TaW5 in Cmmm by HISS => volume 16.0 Å3/atom